Simulation summary

| Compound | Case | Method | Remark | Result |
|---|---|---|---|---|
| a-Si3N4 with coverages of 4.3 nm⁻² for F and 4.3 nm⁻² for NH | etch step (*N)2SiF2 + HF(g) + HF(g) → (*N)SiF3 + *NH + HF(g) (HF breaking the Si-N back bond, with a second HF as the proton's relay; once the site has reacted with 1 HF), at the Si that starts bonded to F at 1.58, F at 1.58, N at 1.72 and N at 1.74 Å, whose 1.72 Å bond breaks, 1.16 nm² cell | rev-vdW-DF2//r2SCAN+rVV10 | not checked against measurements; one patch of a glass that a learned potential made; one site of one small amorphous model; the surface is metastable, as it has a lower form | co-adsorption energy of both molecules before reaction (negative if bound) -0.93 eV; reaction energy (from the separated reactants to the separated products, at the best site found) -1.30 eV |
| amorphous SiO2 with a surface OH density of 4.1 nm⁻² | etch step (*O)3Si(OH) + H2O(g) + NH3(g) → (*O)2Si(OH)2 + *OH + NH3(g) (H2O breaking the Si-O back bond, with NH3 as the proton's relay), at the Si that starts bonded to O at 1.59, O at 1.62, O at 1.64 and O at 1.65 Å, whose 1.62 Å bond breaks, 1.45 nm² cell | r2SCAN+rVV10 | not checked against measurements; one patch of a glass that a learned potential made; one site of one small amorphous model; the surface is metastable, as it has a lower form | co-adsorption energy of both molecules before reaction (negative if bound) -1.59 eV; reaction energy (from the separated reactants to the separated products) 0.11 eV; reaction energy (from the separated reactants to the separated products, at the best site found) -1.29 eV; reaction energy (from the separated reactants to the adsorbed products, before desorption) -0.73 eV |
| Si0.5Ge0.5(100)-(2×1) slab with every dimer atom bonded to a single H | etch step (*Ge)2(*SiH)GeH + HF(g) + H2O(g) → (*Ge)2(*SiH)GeF + H2(g) + H2O(g) (HF replacing H, with H2O as the proton's relay), 1.22 nm² cell | RPBE//r2SCAN+rVV10 | not checked against measurements; one random arrangement of the alloy | co-adsorption energy of both molecules before reaction (negative if bound) 0.04 eV; reaction energy (from the separated reactants to the separated products) -0.32 eV; reaction energy (from the separated reactants to the adsorbed products, before desorption) -0.30 eV; desorption energy of both gaseous products -0.01 eV |
| H-covered Si(110) with one adatom bound to each topmost Si | etch step (*Si)(*SiH)SiF2 + HF(g) + HF(g) → (*SiH)SiF3 + *SiH + HF(g) (HF breaking the Si-Si back bond, with a second HF as the proton's relay; once the site has reacted with 1 HF), 1.25 nm² cell | HSE06-D3(BJ)//r2SCAN+rVV10 with a ωB97M-V cluster correction | not checked against measurements | co-adsorption energy of both molecules before reaction (negative if bound) -0.63 eV; reaction energy (from the separated reactants to the separated products) -2.03 eV; reaction energy (from the separated reactants to the adsorbed products, before desorption) -2.13 eV; desorption energy of the gaseous product 0.10 eV |